Calculated properties

r2SCAN predicts that orthorhombic intermetallic Mg₂Pd₂Ga (001) in Immm has a work function of 3.26 eV.